* cubic Cu4 Sb1 Sn1 in F-43m, No. 216: r2SCAN colour CIELAB (L*) 88, colour CIELAB (a*) -1, colour CIELAB (b*) 3, colour CIELAB (C*) 3
* ThIr2Si2 in P4/nmm: r2SCAN colour CIELAB (L*) 72, colour CIELAB (a*) 2, colour CIELAB (b*) -1, colour CIELAB (C*) 3
* TiAs2 in I4/mcm: r2SCAN colour CIELAB (L*) 78, colour CIELAB (a*) -1, colour CIELAB (b*) 6, colour CIELAB (C*) 6
* CaMg3Ag in Cmmm: r2SCAN colour CIELAB (L*) 91, colour CIELAB (a*) 0.00, colour CIELAB (b*) 2, colour CIELAB (C*) 2
* tetragonal Al1 C1 Sc1 Zr2 in P4/mmm, No. 123: r2SCAN colour CIELAB (L*) 77, colour CIELAB (a*) 1, colour CIELAB (b*) -7, colour CIELAB (C*) 7
* orthorhombic Ir1 La2 Zn5 in Cmcm, No. 63: r2SCAN colour CIELAB (L*) 82, colour CIELAB (a*) 1, colour CIELAB (b*) 5, colour CIELAB (C*) 5
* rhombohedral Cu9 Sc1 Sn2 in R-3m, No. 166: r2SCAN colour CIELAB (L*) 84, colour CIELAB (a*) 2, colour CIELAB (b*) 1, colour CIELAB (C*) 2
* tetragonal Au3 La2 Si4 Zn1 in P-4m2, No. 115: r2SCAN colour CIELAB (L*) 77, colour CIELAB (a*) -1, colour CIELAB (b*) -1, colour CIELAB (C*) 1